| Compound | System | Theory | Remark | Result |
|---|---|---|---|---|
| the aqueous cleavage of the Ga-Sb bond of GaCl2(H2O)-SbH2 (a cluster model of GaSb) by acid hydrolysis with H3O⁺ | 3 further explicit waters, etchant at 1 mol/L, hydrolysis | ωB97M-V/SMD//B3LYP-D4 | this method missed its lab check; includes the metal's uptake of water; the metal may hold too few waters | electronic energy of the intermediate relative to the separated reactants (with the bond whole and no new group other than water on the metal) -16.2 kJ/mol |
| reaction of H3PO4 with the Si(OH)2O(SiH2O) ring (a cluster representing strained SiO2) in water that breaks the Si–O bond of Si(OH)2-O | 3 extra explicit H2O, [etchant] = 1 M, associative pathway | ωB97M-V/SMD//B3LYP-D4 | this method missed its lab check | ΔEel(separated reactants → intermediate adduct) -70.6 kJ mol⁻¹ |